Calculated properties

crystal  symmetry  functional  (ρλ)_max (worst transport axis) [×10⁻¹⁶ Ω m²]
La2Pt4GaAl  P-3m1  r2SCAN  19.8